| Crystal | Space group | Functional | Formation energy [eV/atom] |
|---|---|---|---|
| Ta4O5 | I4/m, tetragonal | GGA-PBEsol | -1.83 |